{"compound": "alpha-quartz O2Si", "system": "C_O center, charge +1, spin 1/2, about C1 symmetry, nucleus: O with 1 C at 1.38 Å and 1 Si at 1.67 Å, 1.38 Å from the atom with the most spin", "method": "HSE06", "remark": "this charge is never the stable one", "isotropic ¹⁷O hyperfine constant A_iso [MHz]": -17.8, "axial component of the ¹⁷O hyperfine tensor, (A∥ − A_iso)/2 [MHz]": -25.9, "¹⁷O CQ [MHz]": -10.2, "EFG asymmetry (Vxx − Vyy)/Vzz": 0.18, "Voronoi atomic spin population ρ [electrons]": 0.141, "s contribution to the site's PAW-sphere spin magnetisation [electrons]": 0.003}